rhombohedral NbMo$_{6}$(10$\bar{1}$0) surface (space group No. 148), 6.8 Å thick by DFT-PBEsol -> density of states N(E) averaged over approximately E$_{F}$ ± 0.2 eV 1.072 states/eV per atom